{"compound": "wurtzite GaN", "space_group": "P63mc", "system": "Ru on Ga's site, charge +2, spin 1/2, about Cs symmetry, nucleus: Ga with 4 N at 1.92 to 2.05 Å, 3.24 Å from the atom with the most spin, mean of 2 alike", "method": "DD-PBE0 on HSE06 geometries", "remark": "the isotropic part lacks core polarization", "A_iso(⁶⁹Ga) [MHz]": 31.3, "⁶⁹Ga anisotropic hyperfine parameter b (A∥ = a + 2b) [MHz]": 7.04}